compound; space group; functional; remark; calculated E_gap [eV]
Nd8Y4Mg4O20BrCl3; P1, #1; HSE06; 4f levels left out; 5.4
Mg2NiPt; Fm-3m, #225; r²SCAN; -; 0.0
Na2SiTeSe2; Cmc2_1, #36; HSE06; -; 2.9
Pb2ThO4; I4/mmm, #139; HSE06; -; 2.9
CdGa2SiN4; Pmn2_1, #31; HSEsol; -; 3.3
GdHf6NbO16; P1, #1; HSE06; -; 4.7
CsSi3BP4; C2/m, #12; HSE06; -; 2.0
BaCu9Al2; I4_1/amd, #141; r²SCAN; -; 0.0